We ran DFT (r2SCAN) on Ag at the Mo/TaN coincidence phase boundary, (110) plane of Mo against the N-terminated (0001) plane of WC-type TaN (preferred site, area per solute 1.05 nm², surface cell ratio 15:14, relative rotation 0.4°, residual TaN strain 1.4% / -0.7%) (remark: an idealized interface, with no sites tried inside the TaN) and found that its nearest Mo neighbour distance from the Ag solute is 2.70 angstrom, its Bader charge of the Ag solute is -0.65 e and its Voronoi atomic volume of segregated Ag is 16.6 Å³.